Calculated properties

According to DFT-r2SCAN, CrNi2Pt (space group No. 119) has a log moment slope with log volume of 1.95 and a hydrostatic bulk modulus of 205 GPa.